DFT results

According to r²SCAN, AcCdIn (space group C2/m) has a density of 8.36 g/cm³, an energy above competing phases of 9 meV/atom, a cohesive energy of 2.88 eV/atom and a states at Fermi level of 0.51 per eV per atom.

According to r²SCAN, rhombohedral RbLuO<sub>2</sub> (space group R-3m) has a density of 7.47 g/cm³, an energy above competing phases of -98 meV/atom and a cohesive energy of 5.64 eV/atom. In the lab, it shows a density of 7.6 g/cm³.

According to r²SCAN, hexagonal HoScOs (space group P-62m) has a density of 10.50 g/cm³, an energy above competing phases of 8 meV/atom and a states at Fermi level of 0.22 per eV per atom.

According to r²SCAN, orthorhombic Sr<sub>2</sub>PdO<sub>3</sub> (space group Immm) has a density of 6.05 g/cm³, an energy above competing phases of -39 meV/atom and a cohesive energy of 4.98 eV/atom. In the lab, it shows a density of 6.06 g/cm³ (X-ray density, X-ray powder diffraction).

According to r²SCAN+rVV10, rhombohedral TlYSe<sub>2</sub> (space group R-3m) has a density of 6.56 g/cm³, an energy above competing phases of -57 meV/atom and a cohesive energy of 4.63 eV/atom. As measured, TlYSe2 (monoclinic) has a density of 6.34 g/cm³ (X-ray).

According to r²SCAN, WC-type vanadium(III) nitride (space group P-6m2) has a density of 6.36 g/cm³, an energy above competing phases of -188 meV/atom, a cohesive energy of 6.09 eV/atom and a states at Fermi level of 0.10 per eV per atom. In the lab, VN (Fm-3m) shows a density of 6.1 g/cm³ (given as specific gravity) and a cohesive energy of 293 kcal/mol.

At the r²SCAN level, trigonal CaAs<sub>2</sub>O<sub>6</sub> (space group P-31m) shows a density of 4.58 g/cm³, an energy above competing phases of -79 meV/atom and a cohesive energy of 4.67 eV/atom.

According to r²SCAN, CaAl2O4 (space group P21/c) has a density of 3.00 g/cm³, an energy above competing phases of 10 meV/atom and a cohesive energy of 6.26 eV/atom. As measured, it has a density of 2.98 g/cm³.

At the r²SCAN level, tetragonal Nb<sub>8</sub>Re (space group I4/mmm) shows a density of 9.76 g/cm³, an energy above competing phases of 11 meV/atom, a cohesive energy of 6.61 eV/atom and a states at Fermi level of 1.14 per eV per atom.

At the r²SCAN level, orthorhombic TmSc<sub>2</sub>Bi (space group Cmcm) shows a density of 7.45 g/cm³, an energy above competing phases of 14 meV/atom and a states at Fermi level of 0.62 per eV per atom.

According to r²SCAN, Gd2Si2O7 (space group P21/c) has a density of 6.14 g/cm³, an energy above competing phases of 12 meV/atom and a cohesive energy of 6.82 eV/atom. Experiment gives Gd2Si2O7 (phase not stated) a density of 5.34 g/cm³.

At the r²SCAN level, orthorhombic MgNi<sub>4</sub>O<sub>6</sub> (space group Cmcm) shows a density of 5.90 g/cm³, an energy above competing phases of 70 meV/atom, a cohesive energy of 4.81 eV/atom and a states at Fermi level of 0.25 per eV per atom.

According to r²SCAN, rhombohedral LaBiO<sub>3</sub> (space group R3c) has a density of 7.68 g/cm³, an energy above competing phases of 83 meV/atom and a cohesive energy of 5.40 eV/atom.

According to r²SCAN, orthorhombic Pb<sub>2</sub>ZrS<sub>4</sub> (space group Pbam) has a density of 5.90 g/cm³, an energy above competing phases of 22 meV/atom and a cohesive energy of 4.45 eV/atom.

According to r²SCAN+U, trigonal Mg<sub>2</sub>VO<sub>3</sub> (space group P-3m1) has a density of 4.28 g/cm³ and an energy above competing phases of -1 meV/atom.

According to r²SCAN, BaNi2Si2 (space group I4/mmm) has a density of 5.31 g/cm³, an energy above competing phases of 77 meV/atom, a cohesive energy of 4.65 eV/atom and a states at Fermi level of 0.47 per eV per atom.